Zr2Pd3Te10 in P-1 by hybrid DFT (HSE06) → DOS within ~0.4 eV of E_F 0.357 states/eV per atom
tetragonal YZnGa3 (100) surface in I4mm, 8.3 Å film by hybrid DFT (HSE06) → DOS within ~0.2 eV of E_F 0.239 states/eV per atom